HISS+SOC gives B4PAs2Sb (R3m) a calculated energy band gap of 1.3 eV.